Simulation summary

Y3RhPd2In3 (space group P-62m) by r2SCAN → electric field gradient V_zz at In -0.92 ×10²¹ V/m², η_Q(In) 0.66, modulus of the indium nuclear quadrupole coupling e²Qq/h 17.2 MHz, highest-frequency In NQR line 2.76 MHz
Fr3PaSe4 (space group #65) by r²SCAN+rVV10 → electric field gradient V_zz at Pa -32.8 ×10²¹ V/m², η_Q(Pa) 0.77
Pd3BBi (space group #221) by r2SCAN → electric field gradient V_zz at Pd -2.10 ×10²¹ V/m², η_Q(Pd) 0.00, modulus of the palladium nuclear quadrupole coupling e²Qq/h 33.6 MHz, highest-frequency Pd NQR line 10.1 MHz, electric field gradient V_zz at B 0.00 ×10²¹ V/m², electric field gradient V_zz at Bi 0.00 ×10²¹ V/m²
ScZrZnIn (space group #47) by r2SCAN → electric field gradient V_zz at In -11.0 ×10²¹ V/m², η_Q(In) 0.55, modulus of the indium nuclear quadrupole coupling e²Qq/h 205 MHz, highest-frequency In NQR line 33.3 MHz
CaMgSc4O8 (space group #160) by r2SCAN → electric field gradient V_zz at Ca -1.60 ×10²¹ V/m², η_Q(Ca) 0.00, modulus of the calcium nuclear quadrupole coupling e²Qq/h 1.58 MHz, highest-frequency Ca NQR line 0.338 MHz, electric field gradient V_zz at Mg 0.63 ×10²¹ V/m², η_Q(Mg) 0.00
CaNiAs2 (space group P4/nmm) by r2SCAN → electric field gradient V_zz at Ca -0.70 ×10²¹ V/m², η_Q(Ca) 0.00, modulus of the calcium nuclear quadrupole coupling e²Qq/h 0.690 MHz, highest-frequency Ca NQR line 0.148 MHz, electric field gradient V_zz at Ni 1.77 ×10²¹ V/m², η_Q(Ni) 0.00
U2PH2S (space group #164) by r2SCAN → electric field gradient V_zz at S 0.60 ×10²¹ V/m², η_Q(S) 0.00, modulus of the sulfur nuclear quadrupole coupling e²Qq/h 1.00 MHz, highest-frequency S NQR line 0.502 MHz
SrAg4In4 (space group #87) by r2SCAN → electric field gradient V_zz at In 5.74 ×10²¹ V/m², η_Q(In) 0.83, modulus of the indium nuclear quadrupole coupling e²Qq/h 107 MHz, highest-frequency In NQR line 16.8 MHz